compound, symmetry, case, theory, remark, result, experiment
La6In2N (lanthanum indium nitride), -, "(111) surface slab, ca. 12 Å thick, in the ordered crystal's own setting, outermost In sites occupied by Ga", GGA-PBEsol, -, mean distance to the closest neighbouring atom 2.666 angstrom; distance between the outermost atomic planes 8.651 angstrom; minimum distance d_min from a substitution site to any atom in the rest of the slab 3.264 angstrom, -
V-Cr compound V4Cr3, Cm, "(010) surface plane, d_slab = 4.3 Å", BLYP, -, N(E) within ~0.2 eV of EF 1.261 states/eV per atom, -
HfTiSSe3, Pm, "2D sheet, 1-layer-thick film", r2SCAN+D3(BJ), -, ionization energy 5.67 eV, -
Ni-Cu-Ag-Al compound Ni2CuAg5Al2, Pm, -, r²SCAN, -, mean bond length at the Cu site for 12-fold coordination 2.726 angstrom; mean bond length at the Ag site for 12-fold coordination 2.799 angstrom, -
Na2BiInSe4 (sodium bismuth indium selenide), P2/m, "neutral Na vacancy (VNa) (site 2 of 2), 32-atom supercell", r²SCAN, "doubtful: the moment doesn't fit the electron count, so bands are partly filled on this k-mesh", calculated width of the largest electronic gap close to EF 0.938 eV; calculated E_gap (HOMO-LUMO) 0.000 eV, -
Fe-Co compound Fe15Co, Pm-3m, "neutral Fe vacancy (VFe) (site 1 of 4), supercell size: 32 atoms, chemical potential limit: Co-rich", GGA-PBEsol, -, defect formation energy 2.30 eV, -
hcp Sn (0001), P6_3/mmc, d_slab = 10.6 Å, HSE03+SOC, doubtful: it includes the strain energy of another functional's geometry, E_surf 0.33 J m⁻², Sn (I41/amd): mean surface energy 0.68 J/m² (polycrystal)
AuCuSeS3 (001), P2_1/m, d_slab = 22.9 Å, r2SCAN+rVV10, -, CBM depth below vacuum 4.67 eV, -
orthorhombic perovskite ScAlO3, -, -, HISS, -, calculated width of the largest electronic gap close to EF 7.580 eV; calculated E_gap (HOMO-LUMO) 7.580 eV, -
CaPdSeO6 (11-20), P312, d_slab = 5.0 Å, HISS, -, ionization energy 8.64 eV, -
Mn-Fe-Co compound MnFe3Co, Imm2, "(010) surface plane, d_slab = 7.0 Å", r²SCAN, -, N(E) within ~0.2 eV of EF 0.769 states/eV per atom; spin polarization P close to the Fermi level -52.81 %, -
V-Mo-Co compound V2MoCo, Fm-3m, "neutral vanadium on the Co site, 32-atom supercell, referenced to the pure elements", r²SCAN, -, defect formation energy -0.17 eV, -